When CdCu4Si2S7 [C2, monoclinic] is calculated with HSE, the theoretical VBM–CBM gap is 2.46 eV.

When AlZnY [P6_3/mmc, hexagonal] is calculated with HISS, the N(E) within ~0.4 eV of EF is 0.437 states/eV per atom.

When Sr4Zn8SnGeSi6 [I-42m] (at 7.5 GPa) is calculated with GGA-PBEsol, the N(E) within ~0.4 eV of EF is 0.167 states/eV per atom.

When V2MoBaO8 [P-3m1, trigonal] is calculated with PET-OMat-S (machine-learned potential), the mean atomic volume is 16.9 Å^3/atom.

We ran GGA-PBEsol on HfBa2O4 [I4/mmm, tetragonal] (remark: without LO-TO splitting) and found that its highest optical phonon frequency at Γ is 546 1/cm.

We ran vdW-DF2 on V2Pt2Se7Te [P3m1] (spins alternating (10-10) planes) (remark: doubtful: it includes the strain energy of another functional's geometry) and found that its energy difference E − EFM (reference initialized as FM) is 44.49 meV per V atom.

When Ni9AuBi2 [P4/mmm] is calculated with SevenNet-l3i5 (machine-learned potential), the lowest Γ-point phonon frequency excluding acoustic modes (imaginary reported as negative) is 57.00 1/cm.

When SnCa6SiO2 [P4/mmm, tetragonal] is calculated with SevenNet-l3i5 (machine-learned potential), the lowest Γ-point phonon frequency excluding acoustic modes (imaginary reported as negative) is 54.45 1/cm.